DFT results

- zinc titanium nitride [P4̄m2, tetragonal]: r²SCAN average volume per atom 11.9 A^3/atom
- calcium magnesium tungstate [R3, rhombohedral]: GGA-PBEsol E_form -2.82 eV per atom
- Mo₂WTe₂O₁₅ [Cc, monoclinic]: r²SCAN (remark: without LO-TO splitting) ω_max(Γ) 1040 cm⁻¹
- SnCaBaS₄ [I4̄, tetragonal]: vdW-DF-cx E_form -1.40 eV per atom
- Cs₃Ge₃BrCl₈ [Cm, monoclinic]: HSE computed direct band gap 2.25 eV
- silver orthoborate [R32, rhombohedral]: r²SCAN net spin moment 0.00 μ_B/atom
- Bi₄In₄Cs₃ [I4/mmm, tetragonal]: GGA-PBE ωp,min over all directions 0.66 eV, largest plasma energy ħω_p along any direction 4.03 eV, root mean square Fermi velocity 7.95 10⁵ m/s, ρλ product 38.5 10⁻¹⁶ Ω m², ρ × λ (best axis) 26.3 10⁻¹⁶ Ω m², highest ρλ among the transport axes 570.3 10⁻¹⁶ Ω m²
- AlI3 [Imm2]: r²SCAN+rVV10 computed band gap 2.54 eV
- MoZnN₂ [P6₃/mmc, hexagonal]: an optimally tuned hybrid (PBE-based, with a spin-orbit correction) computed band gap indirectness (E_dir − Eg) from the optimally tuned hybrid 0.97 eV
- Tl₂Rb₃Cl₅ [P4/mmm, tetragonal]: r²SCAN optical dielectric constant 3.39
- Ga₂PtZr₂ [P4/mbm, tetragonal]: r²SCAN spectral bandwidth of optical hyperbolicity 0.00 eV, C*ab 2, L* 76, a* value -1, b* (yellowness/blueness) -1, minimum principal-axis plasma energy ħω_p,min 2.03 eV
- double perovskite NbLuBa₂O₆: r²SCAN net spin moment 0.00 μ_B/atom
- Zn₃Cu₂Ca [P6/mmm, hexagonal]: r²SCAN average volume per atom 16.1 A^3/atom
- PdBeLiBr₅ [Cm, monoclinic]: r²SCAN+rVV10 (remark: without LO-TO splitting) ω_max(Γ) 558 cm⁻¹
- Sn₅ZrPbF₁₆ [Cc, monoclinic]: r²SCAN+rVV10 net spin moment 0.00 μ_B/atom
- SrBaNa₃N [R3m, rhombohedral]: phonons alone in r²SCAN, at 300 K mean free path of conduction electrons at 300 K with the r2SCAN meta-GGA 21.3 nm